{"formula": "Sc2AgIn", "sg": "P4/mmm", "xc": "r2SCAN", "average Bader volume per Sc atom [Å^3]": 12.7, "average Bader volume per Ag atom [Å^3]": 27.9, "average Bader volume per In atom [Å^3]": 31.6}
{"formula": "FeGa2Al6", "sg": "P-62m", "xc": "r2SCAN", "average Bader volume per Fe atom [Å^3]": 27.9, "average Bader volume per Ga atom [Å^3]": 25.0, "average Bader volume per Al atom [Å^3]": 10.2}
{"formula": "EuAmZrVO6", "sg": "Cm", "xc": "r2SCAN+U", "DOS at the Fermi level [per eV per atom]": 0.84}
{"formula": "Ca2(SO3)(SO4)", "sg": "P-1", "xc": "r2SCAN", "average Bader volume per Ca atom [Å^3]": 12.4, "average Bader volume per S atom [Å^3]": 7.9, "average Bader volume per O atom [Å^3]": 14.7}
{"formula": "ZrRhAs", "sg": "Pnma", "xc": "r2SCAN", "mean net atomic charge of Zr from Bader analysis [e]": 1.62, "mean net atomic charge of Rh from Bader analysis [e]": -0.70, "mean net atomic charge of As from Bader analysis [e]": -0.93}
{"formula": "K2GeO3 (potassium metagermanate)", "sg": "Cmc21", "xc": "r2SCAN shifted to the HSE06 gap", "direct optical absorption onset E_onset at 1 μm⁻¹ [eV]": 5.33, "calculated energy difference ΔE (absorption onset minus band gap) [eV]": 0.41, "direct optical absorption onset E_onset at 10 μm⁻¹ [eV]": 6.04, "optical absorption coefficient for vertical transitions at a wavelength of 589 nm [per μm]": 0.00, "ideal solar cell efficiency η (thickness L = 0.5 μm, direct absorption) [%]": 0.0}
{"formula": "KDyMo2O8", "sg": "Pbcn", "xc": "r2SCAN", "principal component of the electric field gradient at the potassium site [×10²¹ V/m²]": 1.39, "ηQ(K)": 0.47, "absolute value of the nuclear quadrupole coupling constant of potassium [MHz]": 2.03, "highest nuclear quadrupole resonance frequency of potassium [MHz]": 1.05, "principal component of the electric field gradient at the molybdenum site [×10²¹ V/m²]": -8.69, "ηQ(Mo)": 0.41}
{"formula": "Ba8Bi5As", "sg": "I-4", "xc": "r2SCAN+rVV10", "Ba–As nearest-neighbor distance [Å]": 3.38, "Ba–Bi nearest-neighbor distance [Å]": 3.51}
{"formula": "ordered Hf0.5Zr0.5Ru", "sg": "P4/mmm", "xc": "r2SCAN", "colour parameter L*": 76, "CIELAB a* (+ red, − green)": 2, "b*": 3, "C*": 4}
{"formula": "Hf2Zr3NbN6", "sg": "C2/m", "xc": "r2SCAN", "calculated band gap Eg [eV]": 0.00}
{"formula": "LiZrPdGa", "sg": "F-43m", "xc": "HSE06", "calculated band gap Eg [eV]": 1.11}
{"formula": "ScIr2Ga", "sg": "Fm-3m", "xc": "r2SCAN", "Sc 3d projected DOS at the Fermi level (states/eV per Sc atom)": 0.049, "Ir 5d projected DOS at the Fermi level (states/eV per Ir atom)": 0.12, "Ga 4s projected DOS at the Fermi level (states/eV per Ga atom)": 0.001, "Ga 4p projected DOS at the Fermi level (states/eV per Ga atom)": 0.031}